Calculated properties

optB88-vdW on rev-vdW-DF2 geometries gives an ordered monolayer of the thiol C10H5F17S (R-SH → RS* + ½ H2, R = 1H,1H,2H,2H-perfluorodecyl) on (111) face of bare platinum (packing density 3 molecules/nm², 1 per supercell) (remark: not checked against measurements) a grafting energy per molecule from the vapour onto the ungrafted surface (favourable when negative) of -2.59 eV.